Crystal & Symmetry & Case & Theory & Remark & Result \\
\hline
ScVN2 & R-3m, no. 166 & keeping the ScTiN2 lattice & r²SCAN & - & lowest zone-center optical phonon frequency (negative if imaginary) 176.3 cm-1 \\
VCo2Zn & P4/mmm, no. 123 & sheared by +4.5% between the [110] and [001] axes & PBEsol & - & lowest zone-center optical phonon frequency (negative if imaginary) 178.6 cm-1 \\
MgGa2Se3Te & P1 & +1.5% uniaxial strain along [010] & PBEsol & - & lowest zone-center optical phonon frequency (negative if imaginary) 65.11 cm-1; ε_∞ (isotropic average) 7.450; orientationally averaged refractive index in the long-wavelength limit 2.729 \\
AlAs (aluminium arsenide) & P4/nmm, no. 129 & - & r2SCAN+rVV10 & - & lowest zone-center optical phonon frequency (negative if imaginary) 126.0 cm-1 \\
Na2CsNbO4 & I-42m & on the lattice of Na2TlNbO4 & PBEsol & - & lowest zone-center optical phonon frequency (negative if imaginary) 93.03 cm-1; ε_∞ (isotropic average) 3.157; orientationally averaged refractive index in the long-wavelength limit 1.777; extraordinary minus ordinary refractive index 0.022 \\
Ba2SrRuO6 & I4/m, no. 87 & biaxially strained by -0.5% in the (001) plane & PET-OMat-S (machine-learned potential) & not the ground state & lowest zone-center optical phonon frequency (negative if imaginary) 42.30 cm-1 \\
LiLuNiSn & F-43m, no. 216 & biaxially strained by +2% in the (001) plane & PBEsol & - & lowest zone-center optical phonon frequency (negative if imaginary) 136.6 cm-1 \\
Mg2LaAs2 & P-3m1 & - & PBEsol & - & lowest zone-center optical phonon frequency (negative if imaginary) 118.9 cm-1; phonon contribution to the basal-plane electrical resistivity at room temperature 28.71 μΩ cm; phonon-limited resistivity along the c axis at room temperature 399.0 μΩ cm; EPC constant λ 0.331; electron mean free path (EMFP) at room temperature 5.704 nm \\